Simulation summary

Q: What does PBEsol+DMFT give for LaMnNP (P4/nmm, #129) (+3% biaxial strain in the (001) plane)?
A: The maximum long-time d-shell magnetic moment in the paramagnetic phase is 0.635 μ_B, the max. instantaneous d moment is 1.974 μ_B and the m*/m_band is 1.760.

Task: estimate the PBEsol+DMFT result for V5Se4 (I4/m, #87) (on the lattice of Cr5Se4).
Answer: maximum long-time d-shell magnetic moment in the paramagnetic phase 0.472 μ_B, max. instantaneous d moment 1.902 μ_B and m*/m_band 1.596

Q: What does PBEsol+DMFT give for FeSi-type chromium monogermanide (-0.75% uniaxial strain along [111])?
A: The maximum long-time d-shell magnetic moment in the paramagnetic phase is 0.898 μ_B, the max. instantaneous d moment is 2.190 μ_B and the m*/m_band is 1.950.

Q: What does PBEsol+DMFT give for Co2PdFe2 (C2/m)?
A: The maximum long-time d-shell magnetic moment in the paramagnetic phase is 2.338 μ_B and the max. instantaneous d moment is 2.640 μ_B.

Q: What does PBEsol+DMFT give for Y2MnZrS6 (R3, #146) (+0.8% biaxial strain in the (10-10) plane)?
A: The maximum long-time d-shell magnetic moment in the paramagnetic phase is 4.763 μ_B and the max. instantaneous d moment is 4.789 μ_B.

Q: What does PBEsol+DMFT give for Nb8Rh (I4/mmm)?
A: The maximum long-time d-shell magnetic moment in the paramagnetic phase is 0.079 μ_B, the max. instantaneous d moment is 1.742 μ_B and the m*/m_band is 1.107.

Task: estimate the PBEsol+DMFT result for MnP-type vanadium monosulfide (-0.8% uniaxial strain along [100]).
Answer: maximum long-time d-shell magnetic moment in the paramagnetic phase 0.443 μ_B, max. instantaneous d moment 1.906 μ_B and m*/m_band 1.543

Q: What does PBEsol+DMFT give for Sr3Fe2O4Cl2 (I4/mmm, #139)?
A: The maximum long-time d-shell magnetic moment in the paramagnetic phase is 3.811 μ_B and the max. instantaneous d moment is 3.849 μ_B.

Task: estimate the PBEsol+DMFT result for Hf4TiAl3 (Fmmm, #69).
Answer: maximum long-time d-shell magnetic moment in the paramagnetic phase 0.481 μ_B, max. instantaneous d moment 1.673 μ_B and m*/m_band 1.162

Q: What does PBEsol+DMFT give for HfZr2CrN4 (C2, #5) (on the lattice of HfZr2TiN4)?
A: The maximum long-time d-shell magnetic moment in the paramagnetic phase is 2.650 μ_B and the max. instantaneous d moment is 2.982 μ_B.

Task: estimate the PBEsol+DMFT result for Ta2NbW2V4 (C2/m, #12).
Answer: maximum long-time d-shell magnetic moment in the paramagnetic phase 0.441 μ_B, max. instantaneous d moment 1.906 μ_B and m*/m_band 1.257

Task: estimate the PBEsol+DMFT result for Pt3Ni (P4/mmm, #123) (+1.6% uniaxial strain along [001]).
Answer: maximum long-time d-shell magnetic moment in the paramagnetic phase 0.355 μ_B, max. instantaneous d moment 1.067 μ_B and m*/m_band 1.325

Q: What does PBEsol+DMFT give for FeCoNi2 (I4/mmm) (+2.4% biaxial strain in the (001) plane)?
A: The maximum long-time d-shell magnetic moment in the paramagnetic phase is 2.403 μ_B and the max. instantaneous d moment is 2.680 μ_B.

Task: estimate the PBEsol+DMFT result for Y2MnNi4Sb3 (P-4m2, #115).
Answer: maximum long-time d-shell magnetic moment in the paramagnetic phase 3.595 μ_B and max. instantaneous d moment 3.730 μ_B

Q: What does PBEsol+DMFT give for Ni3Co4Al (P4/mmm, #123)?
A: The maximum long-time d-shell magnetic moment in the paramagnetic phase is 0.901 μ_B, the max. instantaneous d moment is 1.623 μ_B and the m*/m_band is 2.362.

Q: What does PBEsol+DMFT give for MnCdAl2 (I4/mmm, #139)?
A: The maximum long-time d-shell magnetic moment in the paramagnetic phase is 2.069 μ_B and the max. instantaneous d moment is 2.663 μ_B.